{"compound": "InGa3O6", "space_group": "P-1", "method": "r²SCAN", "strongest Raman line [cm-1]": 178, "strongest Raman line percent of area": 16, "strongest Raman line efficiency [×10⁻⁹ per cm per sr]": 25, "total Raman efficiency [×10⁻⁹ per cm per sr]": 160, "mean electronic permittivity": 3.85}
{"compound": "perovskite calcium hafnate", "method": "r²SCAN", "strongest Raman line [cm-1]": 446, "strongest Raman line percent of area": 17, "strongest Raman line efficiency [×10⁻⁹ per cm per sr]": 30, "total Raman efficiency [×10⁻⁹ per cm per sr]": 170, "mean electronic permittivity": 4.09}
{"compound": "orthorhombic ordered Cd₀.₅Zn₀.₅S", "space_group": "#31", "method": "r²SCAN", "strongest Raman line [cm-1]": 317, "strongest Raman line percent of area": 28, "strongest Raman line efficiency [×10⁻⁹ per cm per sr]": 66, "total Raman efficiency [×10⁻⁹ per cm per sr]": 240, "mean electronic permittivity": 5.44}
{"compound": "cubic germanium nitride", "space_group": "#220", "method": "r²SCAN", "strongest Raman line [cm-1]": 234, "strongest Raman line percent of area": 72, "strongest Raman line efficiency [×10⁻⁹ per cm per sr]": 150, "total Raman efficiency [×10⁻⁹ per cm per sr]": 200, "mean electronic permittivity": 5.31}
{"compound": "P2TeO7", "space_group": "P-1", "method": "r2SCAN+rVV10 and r2SCAN", "strongest Raman line [cm-1]": 301, "strongest Raman line percent of area": 17, "strongest Raman line efficiency [×10⁻⁹ per cm per sr]": 170, "total Raman efficiency [×10⁻⁹ per cm per sr]": 960, "mean electronic permittivity": 3.25}
{"compound": "orthorhombic CuAlTeS", "space_group": "#24", "method": "r²SCAN", "strongest Raman line [cm-1]": 261, "strongest Raman line percent of area": 53, "strongest Raman line efficiency [×10⁻⁹ per cm per sr]": 3000, "total Raman efficiency [×10⁻⁹ per cm per sr]": 5700, "mean electronic permittivity": 7.40}
{"compound": "ZrSnSi2O7", "space_group": "C2", "method": "r²SCAN", "strongest Raman line [cm-1]": 180, "strongest Raman line percent of area": 21, "strongest Raman line efficiency [×10⁻⁹ per cm per sr]": 120, "total Raman efficiency [×10⁻⁹ per cm per sr]": 580, "mean electronic permittivity": 3.91}
{"compound": "anti-K2NiF4-type K₄OBr₂", "method": "r2SCAN+rVV10 and r2SCAN", "strongest Raman line [cm-1]": 170, "strongest Raman line percent of area": 92, "strongest Raman line efficiency [×10⁻⁹ per cm per sr]": 72, "total Raman efficiency [×10⁻⁹ per cm per sr]": 78, "mean electronic permittivity": 2.56}
{"compound": "tetragonal In₂SeS₂", "space_group": "#109", "method": "r2SCAN+rVV10 and r2SCAN", "strongest Raman line [cm-1]": 211, "strongest Raman line percent of area": 53, "strongest Raman line efficiency [×10⁻⁹ per cm per sr]": 1100, "total Raman efficiency [×10⁻⁹ per cm per sr]": 2100, "mean electronic permittivity": 4.79}
{"compound": "Mg5Te4Se", "space_group": "P3m1", "method": "r2SCAN+rVV10 and r2SCAN", "strongest Raman line [cm-1]": 238, "strongest Raman line percent of area": 29, "strongest Raman line efficiency [×10⁻⁹ per cm per sr]": 39, "total Raman efficiency [×10⁻⁹ per cm per sr]": 140, "mean electronic permittivity": 4.86}
{"compound": "Ca2MgBiSb", "space_group": "Cmc21", "method": "r2SCAN+rVV10 and r2SCAN", "strongest Raman line [cm-1]": 60, "strongest Raman line percent of area": 37, "strongest Raman line efficiency [×10⁻⁹ per cm per sr]": 4000, "total Raman efficiency [×10⁻⁹ per cm per sr]": 11000, "mean electronic permittivity": 10.32}
{"compound": "tetragonal magnesium germanium nitride", "space_group": "#122", "method": "r²SCAN", "strongest Raman line [cm-1]": 604, "strongest Raman line percent of area": 65, "strongest Raman line efficiency [×10⁻⁹ per cm per sr]": 180, "total Raman efficiency [×10⁻⁹ per cm per sr]": 280, "mean electronic permittivity": 4.72}
{"compound": "monoclinic CoNbO₄", "space_group": "#12", "method": "r2SCAN+U and r2SCAN", "strongest Raman line [cm-1]": 533, "strongest Raman line percent of area": 18, "strongest Raman line efficiency [×10⁻⁹ per cm per sr]": 2100, "total Raman efficiency [×10⁻⁹ per cm per sr]": 12000, "mean electronic permittivity": 5.79}
{"compound": "Ge", "space_group": "P43212", "method": "r²SCAN", "strongest Raman line [cm-1]": 90, "strongest Raman line percent of area": 24, "strongest Raman line efficiency [×10⁻⁹ per cm per sr]": 81000, "total Raman efficiency [×10⁻⁹ per cm per sr]": 340000, "mean electronic permittivity": 26.26, "measured": "Ge (Fd-3m): electronic permittivity = 16 (square of refractive index)"}
{"compound": "monoclinic BaGa₂As₂", "space_group": "#14", "method": "r2SCAN+rVV10 and r2SCAN", "strongest Raman line [cm-1]": 163, "strongest Raman line percent of area": 38, "strongest Raman line efficiency [×10⁻⁹ per cm per sr]": 5000, "total Raman efficiency [×10⁻⁹ per cm per sr]": 13000, "mean electronic permittivity": 11.51}
{"compound": "trigonal CaPdSeO₆", "space_group": "#149", "method": "r²SCAN", "strongest Raman line [cm-1]": 603, "strongest Raman line percent of area": 34, "strongest Raman line efficiency [×10⁻⁹ per cm per sr]": 1100, "total Raman efficiency [×10⁻⁹ per cm per sr]": 3100, "mean electronic permittivity": 4.93}
{"compound": "sulvanite-type Cu3VTe4", "space_group": "P-43m", "method": "r2SCAN+rVV10 and r2SCAN", "strongest Raman line [cm-1]": 166, "strongest Raman line percent of area": 69, "strongest Raman line efficiency [×10⁻⁹ per cm per sr]": 27000, "total Raman efficiency [×10⁻⁹ per cm per sr]": 39000, "mean electronic permittivity": 10.67}
{"compound": "rhombohedral AgBi₂SbS₆", "space_group": "#146", "method": "r2SCAN+rVV10 and r2SCAN", "strongest Raman line [cm-1]": 298, "strongest Raman line percent of area": 41, "strongest Raman line efficiency [×10⁻⁹ per cm per sr]": 25000, "total Raman efficiency [×10⁻⁹ per cm per sr]": 62000, "mean electronic permittivity": 10.93}
{"compound": "Ca3MoN4", "space_group": "Pmn21", "method": "r²SCAN", "strongest Raman line [cm-1]": 850, "strongest Raman line percent of area": 18, "strongest Raman line efficiency [×10⁻⁹ per cm per sr]": 220, "total Raman efficiency [×10⁻⁹ per cm per sr]": 1200, "mean electronic permittivity": 4.97}
{"compound": "hexagonal cesium dithionate", "space_group": "#186", "method": "r²SCAN", "strongest Raman line [cm-1]": 267, "strongest Raman line percent of area": 33, "strongest Raman line efficiency [×10⁻⁹ per cm per sr]": 88, "total Raman efficiency [×10⁻⁹ per cm per sr]": 260, "mean electronic permittivity": 2.33}
{"compound": "hexagonal rhodium monoboride", "space_group": "#194", "method": "r²SCAN", "strongest Raman line [cm-1]": 211}
{"compound": "Heusler Ni₂ZnGe", "method": "r²SCAN", "strongest Raman line [cm-1]": 148}
{"compound": "trigonal ordered YInSe₀.₅S₁.₅", "space_group": "#156", "method": "r2SCAN+rVV10 and r2SCAN", "strongest Raman line [cm-1]": 201, "strongest Raman line percent of area": 37, "strongest Raman line efficiency [×10⁻⁹ per cm per sr]": 730, "total Raman efficiency [×10⁻⁹ per cm per sr]": 2000, "mean electronic permittivity": 7.92}
{"compound": "tetragonal ZnIn₂SnP₄", "space_group": "#121", "method": "r²SCAN", "strongest Raman line [cm-1]": 296, "strongest Raman line percent of area": 64, "strongest Raman line efficiency [×10⁻⁹ per cm per sr]": 5900, "total Raman efficiency [×10⁻⁹ per cm per sr]": 9300, "mean electronic permittivity": 10.15}